Calculated properties

r²SCAN+rVV10 shifted to the HSE06 gap run on ScCoCsSe3 (Cmcm, No. 63) finished: calculated onset–gap separation (E_onset − E_gap) = 0.01 eV, photon energy at which the direct absorption coefficient reaches 10 μm⁻¹ = 2.44 eV, optical absorption coefficient for vertical transitions at a wavelength of 589 nm = 0.00 per μm, ideal solar cell efficiency for a 0.5 μm thick absorber with direct absorption only = 20.1 %
r²SCAN+rVV10 shifted to the HSE06 gap run on tribarium diphosphide (I-42d, No. 122) finished: calculated onset–gap separation (E_onset − E_gap) = 0.22 eV, photon energy at which the direct absorption coefficient reaches 10 μm⁻¹ = 2.13 eV, optical absorption coefficient for vertical transitions at a wavelength of 589 nm = 9.0 per μm, ideal solar cell efficiency for a 0.5 μm thick absorber with direct absorption only = 19.8 %
r²SCAN shifted to the HSE06 gap run on CuAgLa2O2S2 (P-4m2, No. 115) finished: calculated onset–gap separation (E_onset − E_gap) = 0.06 eV, photon energy at which the direct absorption coefficient reaches 10 μm⁻¹ = 3.59 eV, optical absorption coefficient for vertical transitions at a wavelength of 589 nm = 0.00 per μm, ideal solar cell efficiency for a 0.5 μm thick absorber with direct absorption only = 8.9 %
r²SCAN+rVV10 shifted to the HSE06 gap run on Ca3AsP (P21/c, No. 14) finished: calculated onset–gap separation (E_onset − E_gap) = 0.21 eV, photon energy at which the direct absorption coefficient reaches 10 μm⁻¹ = 2.30 eV, optical absorption coefficient for vertical transitions at a wavelength of 589 nm = 5.5 per μm, ideal solar cell efficiency for a 0.5 μm thick absorber with direct absorption only = 26.1 %
r²SCAN shifted to the HSE06 gap+SOC run on BiAgOTe (P4/nmm, No. 129) finished: calculated onset–gap separation (E_onset − E_gap) = 0.24 eV, photon energy at which the direct absorption coefficient reaches 10 μm⁻¹ = 1.21 eV, optical absorption coefficient for vertical transitions at a wavelength of 589 nm = 31 per μm, ideal solar cell efficiency for a 0.5 μm thick absorber with direct absorption only = 8.9 %
r²SCAN+rVV10 shifted to the HSE06 gap run on UCrCsS4 (P-1, No. 2) finished: calculated onset–gap separation (E_onset − E_gap) = 0.16 eV, photon energy at which the direct absorption coefficient reaches 10 μm⁻¹ = 1.80 eV, optical absorption coefficient for vertical transitions at a wavelength of 589 nm = 21 per μm, ideal solar cell efficiency for a 0.5 μm thick absorber with direct absorption only = 24.8 %
r²SCAN+rVV10 shifted to the HSE06 gap run on KRb2BP2 (C2/c, No. 15) finished: calculated onset–gap separation (E_onset − E_gap) = 0.33 eV, photon energy at which the direct absorption coefficient reaches 10 μm⁻¹ = 2.86 eV, optical absorption coefficient for vertical transitions at a wavelength of 589 nm = 0.00 per μm, ideal solar cell efficiency for a 0.5 μm thick absorber with direct absorption only = 7.9 %
r²SCAN+rVV10 shifted to the HSE06 gap run on Rb2YScSe4 (P2/m) finished: calculated onset–gap separation (E_onset − E_gap) = 0.73 eV, photon energy at which the direct absorption coefficient reaches 10 μm⁻¹ = 3.35 eV, optical absorption coefficient for vertical transitions at a wavelength of 589 nm = 0.00 per μm, ideal solar cell efficiency for a 0.5 μm thick absorber with direct absorption only = 4.3 %
r²SCAN shifted to the HSE06 gap run on barium copper tin sulfide (P3121, No. 152) finished: calculated onset–gap separation (E_onset − E_gap) = 0.03 eV, photon energy at which the direct absorption coefficient reaches 10 μm⁻¹ = 2.51 eV, optical absorption coefficient for vertical transitions at a wavelength of 589 nm = 5.8 per μm, ideal solar cell efficiency for a 0.5 μm thick absorber with direct absorption only = 28.7 %
r²SCAN+rVV10 shifted to the HSE06 gap run on ZnNa2SiTe4 (I-42m, No. 121) finished: calculated onset–gap separation (E_onset − E_gap) = 0.89 eV, photon energy at which the direct absorption coefficient reaches 10 μm⁻¹ = 2.60 eV, optical absorption coefficient for vertical transitions at a wavelength of 589 nm = 1.2 per μm, ideal solar cell efficiency for a 0.5 μm thick absorber with direct absorption only = 13.2 %
r²SCAN+rVV10 shifted to the HSE06 gap run on CePbCs2Se4 (P2/m, No. 10) finished: calculated onset–gap separation (E_onset − E_gap) = 0.33 eV, photon energy at which the direct absorption coefficient reaches 10 μm⁻¹ = 1.98 eV, optical absorption coefficient for vertical transitions at a wavelength of 589 nm = 9.8 per μm, ideal solar cell efficiency for a 0.5 μm thick absorber with direct absorption only = 25.2 %
r²SCAN+rVV10 shifted to the HSE06 gap run on Ga3Na2Sb3 (Pnma, No. 62) finished: calculated onset–gap separation (E_onset − E_gap) = 0.31 eV, photon energy at which the direct absorption coefficient reaches 10 μm⁻¹ = 1.79 eV, optical absorption coefficient for vertical transitions at a wavelength of 589 nm = 26 per μm, ideal solar cell efficiency for a 0.5 μm thick absorber with direct absorption only = 21.5 %